Computed values

When a two-dimensional (2D) nanosheet of GeS (uniaxial ε = -1.5% along the shortest lattice translation) is calculated with HSE06@PBE, the calculated direct band gap is 2.565 eV.